Simulation summary

aqueous cleavage of the Si-Si bond of Si(OH)3-SiH2CH3 (a cluster model of carbon-doped silicon) by water, associative mechanism, in pure water, 3 extra water molecules treated explicitly by ωB97M-V/C-PCM//B3LYP-D4 (remark: this method missed its lab check) => activation free energy at 25 °C (largest rise from the reactants or any earlier minimum) 130.2 kJ mol⁻¹, base-10 logarithm of the per-bond Eyring rate (s⁻¹) in neat water at 25 °C -10.0
the aqueous cleavage of the Si-O bond of Si(CH2OH)(OH)2-OSiH3 (a cluster model of a low-k film or a silane's monolayer) by H3PO4, 3 further explicit waters, etchant at 1 mol/L, an alternative to the lowest path found, associative path by PBE0-D3(BJ)/SMD//B3LYP-D4 (remark: this method missed its lab check) => activation free energy at 25 °C (largest rise from the reactants or any earlier minimum) 67.4 kJ mol⁻¹
aqueous reaction of water with the GeO2 model cluster Ge(OH)3-OGe(OH)3 that breaks the Ge–O bond, without additional explicit water molecules, etchant 1 mol L⁻¹, associative route other than the lowest path found by r²SCAN-D4/SMD//B3LYP-D4 (remark: this method missed its lab check) => activation free energy at 25 °C (largest rise from the reactants or any earlier minimum) 96.9 kJ mol⁻¹
breaking of the Si-O bond in a cluster model of SiO2, Si(OH)2F-OSi(OH)3, on reaction with F⁻ in the aqueous phase, associative pathway, 2 additional explicit waters, etchant concentration 1 mol/L by ωB97M-V/C-PCM//B3LYP-D4 (remark: this method missed its lab check) => activation free energy at 25 °C (largest rise from the reactants or any earlier minimum) 61.4 kJ mol⁻¹, common logarithm of the transition-state theory (TST) rate per bond per second in 1 molar etchant at 25 °C 2.0
OH⁻-mediated scission of the Ge–O bond of the SiGe cluster model GeH(SiH3)2-OH in water, associative pathway, 3 additional explicit waters, etchant concentration 1 mol/L by PBE0-D3(BJ)/SMD//B3LYP-D4 (remark: this method missed its lab check) => activation free energy at 25 °C (largest rise from the reactants or any earlier minimum) 40.9 kJ mol⁻¹, common logarithm of the transition-state theory (TST) rate per bond per second in 1 molar etchant at 25 °C 5.6
breaking of the Ge-O bond in a cluster model of GeO2, Ge(OH)3-OGe(OH)3, on reaction with F⁻ in the aqueous phase, associative pathway, 6 additional explicit waters, etchant concentration 1 mol/L by PBE0-D3(BJ)/SMD//B3LYP-D4 (remark: this method missed its lab check) => activation free energy at 25 °C (largest rise from the reactants or any earlier minimum) 46.9 kJ mol⁻¹, common logarithm of the transition-state theory (TST) rate per bond per second in 1 molar etchant at 25 °C 4.6
Ge–O bond-breaking reaction in acid hydrolysis of SiGe oxide with H3O⁺(aq), modeled by the Ge(OH)3-OSiH3 cluster, extra explicit waters: 2, etchant: 1 M, mechanism: associative, path: alternative to the lowest found by ωB97M-V/C-PCM//B3LYP-D4 (remark: this method missed its lab check; probably too high, as the hydronium must stay beside the bond) => activation free energy at 25 °C (largest rise from the reactants or any earlier minimum) 66.9 kJ mol⁻¹
aqueous cleavage of the Si-H bond of SiH(NH2)2-H (a cluster model of hydrogen-rich nitride or polysilazane) by water, associative mechanism, in pure water, 3 extra water molecules treated explicitly by r²SCAN-D4/SMD//B3LYP-D4 (remark: this method missed its lab check; another path, with a much lower barrier, may be taken instead) => activation free energy at 25 °C (largest rise from the reactants or any earlier minimum) 66.6 kJ mol⁻¹, base-10 logarithm of the per-bond Eyring rate (s⁻¹) in neat water at 25 °C 1.1
aqueous oxidation of the Si-H bond of Si(OH)-H on an edge of a ten-atom cage cut from silicon and capped with H, as on a (100) face (a cluster model of silicon) by H2O2 with F⁻, 3 additional explicit solvent waters, etchant standard state 1 mol/L, etchant pieces together from the start, non-lowest alternative, multistep oxidation by LC-ωPBE-D3(BJ)/SMD//B3LYP-D4 (remark: this method missed its lab check) => activation free energy at 25 °C (largest rise from the reactants or any earlier minimum) 125.6 kJ mol⁻¹
the aqueous cleavage of the Si-Ge bond of SiH2(GeH3)-GeH3 (a cluster model of SiGe) by NH2O⁻, 3 further explicit waters, etchant at 1 mol/L, associative path by LC-ωPBE-D3(BJ)/SMD//B3LYP-D4 (remark: this method missed its lab check; ωB97M-V's barriers for Ge and SiGe are far above those from measured etch rates) => activation free energy at 25 °C (largest rise from the reactants or any earlier minimum) 48.0 kJ mol⁻¹, common logarithm of the transition-state theory (TST) rate per bond per second in 1 molar etchant at 25 °C 4.4
Si-O bond-cleavage reaction of Si(C(CH3)3)(OH)2-OSiH3 with HF in aqueous medium (cluster model of low-k film or silane monolayer), extra explicit waters: 3, etchant: 1 M, mechanism: associative, path: alternative to the lowest found by ωB97M-V/C-PCM//B3LYP-D4 (remark: this method missed its lab check) => activation free energy at 25 °C (largest rise from the reactants or any earlier minimum) 95.6 kJ mol⁻¹
Ge–Ge bond rupture on NH2O⁻ attack in aqueous medium (germanium represented by the cluster Ge(GeH3)3–GeH3), with 3 extra water molecules treated explicitly, 1 mol L⁻¹ etchant, direct pathway involving no adduct by ωB97M-V/C-PCM//B3LYP-D4 (remark: this method missed its lab check; ωB97M-V's barriers for Ge and SiGe are far above those from measured etch rates) => activation free energy at 25 °C (largest rise from the reactants or any earlier minimum) 135.1 kJ mol⁻¹, common logarithm of the transition-state theory (TST) rate per bond per second in 1 molar etchant at 25 °C -10.9
aqueous In(OH)2(H2O)-AsH2 + HF reaction (In–As cleavage, InAs cluster model), 1 further explicit water, 1 mol/L etchant, metal-first pathway (the new group binds the metal first) by ωB97M-V/C-PCM//B3LYP-D4 (remark: this method missed its lab check; the metal has fewer neighbors than in many solids, so may react far more easily than its film; the metal may hold too few waters; ωB97M-V's barriers on metals are below measured ones) => activation free energy at 25 °C (largest rise from the reactants or any earlier minimum) 115.0 kJ mol⁻¹, common logarithm of the transition-state theory (TST) rate per bond per second in 1 molar etchant at 25 °C -7.4
aqueous Si(OH)3-OSi(OH)3 + H3PO4 reaction (Si–O cleavage, SiO2 cluster model), associative pathway, 6 additional explicit waters, etchant concentration 1 mol/L by LC-ωPBE-D3(BJ)/SMD//B3LYP-D4 (remark: this method missed its lab check) => activation free energy at 25 °C (largest rise from the reactants or any earlier minimum) 64.7 kJ mol⁻¹, common logarithm of the transition-state theory (TST) rate per bond per second in 1 molar etchant at 25 °C 1.5
aqueous cleavage of the Si-H bond of Si-H at a corner of a ten-atom cage cut from silicon and capped with H, as on a (111) face (a cluster model of silicon) by HF2⁻ with NH4⁺, explicit solvation by 3 extra waters, 1 molar etchant in preassociated form, associative channel, distinct from the lowest channel identified by PBE0-D3(BJ)/SMD//B3LYP-D4 (remark: this method missed its lab check) => activation free energy at 25 °C (largest rise from the reactants or any earlier minimum) 121.2 kJ mol⁻¹
the aqueous cleavage of the Si-O bond of Si(OH)3-OAs(OH)2 (a cluster model of arsenic-doped oxide) by water (helped by NH3), 3 further explicit waters, etchant at 1 mol/L, associative path by ωB97M-V/SMD//B3LYP-D4 (remark: this method missed its lab check) => activation free energy at 25 °C (largest rise from the reactants or any earlier minimum) 63.0 kJ mol⁻¹, common logarithm of the transition-state theory (TST) rate per bond per second in 1 molar etchant at 25 °C 1.8, log_10 of the per-bond second-order Eyring rate constant (M⁻¹ s⁻¹) at 25 °C in the dilute limit 1.8